DFT results

With B3LYP-D4/C-PCM with 12 explicit outer waters, we obtain for the [Rh(NH$_{3}$)$_{4}$(H$_{2}$O)$_{2}$]3+ cation in aqueous media (singlet with an octahedral ligand arrangement) a mean bond length from Rh to ammonia of 2.063 Å, a mean bond length from Rh to water of 2.104 Å, a number of hydrogen bonds donated to the outer waters of 11 and a number of hydrogen bonds accepted from the outer waters of 1.